First-principles data

compound & system & functional & remark & result \\
\hline
coordination of the CH$_2$N$_5$⁻ anion to [Mn(CH$_2$N$_5$)(H$_2$O)$_5$]⁺ in water to yield neutral [Mn(CH$_2$N$_5$)$_2$(H$_2$O)$_4$] and release one H$_2$O & ligand, in any protonation state: 5-aminotetrazolate & ωB97M-V/SMD//B3LYP-D4 with no outer waters & this method missed its lab check; the method's mean absolute error on like measurements is 9.3 log units & base-10 logarithm of the binding constant K at 25 °C 3.6; standard reaction free energy ΔG° at 25 °C -20.3 kJ/mol \\
the aqueous equilibrium [Ce(H2O)8]³⁺ + C6H12NO4⁻ ⇌ [Ce(C6H12NO4)(H2O)4]²⁺ + 4 H2O & ligand, in any protonation state: bicinate & PBE0-D3(BJ)/SMD//B3LYP-D4 with no outer waters & the same calculation in ωB97M-V/SMD missed its lab check; the method's mean absolute error on like measurements is 10.0 log units & base-10 logarithm of the binding constant K at 25 °C 13.6 \\